Formula	Space group	Case	Theory	Remark	Result	measured
MnSnTeO6	P321	(10-11) surface	r²SCAN	-	surface energy 1.08 J m-2	-
MnAu4	I4/m	(231) surface	r²SCAN	-	work function Φ 4.83 eV	-
Y₆Fe₂In	Immm, no. 71	-	r2SCAN+rVV10	the magnetic order is undecided	max. atomic moment 2.45 μB; saturation magnetic polarisation Js 0.10 T; abs((N_↑ − N_↓)/(N_↑ + N_↓)) at EF 21 %; FM stabilisation energy against the most favourable competing order 3 meV per magnetic atom	-
Al₂SiO₅	Pnnm, no. 58	-	r2SCAN, without spin-orbit coupling, over all directions	-	effective mass of electrons 0.47 mₑ	-
Zn₅Te₄Se	Imm2, no. 44	-	r2SCAN+rVV10	-	V/N 26.9 Å³/atom	-
BaCu₃Al₂(530) surface	Cmcm, no. 63	-	r²SCAN	-	surface energy 1.01 J m-2	-
D022 TaAl₃(101) surface	I4/mmm, no. 139	-	r²SCAN	-	work function Φ 4.39 eV	TaAl3 (phase not stated): work function 3 eV (1500 K, approximate)
Heusler MgNi₂Sn(110) surface	-	treated as non-magnetic	r²SCAN	-	surface energy 1.13 J m-2	-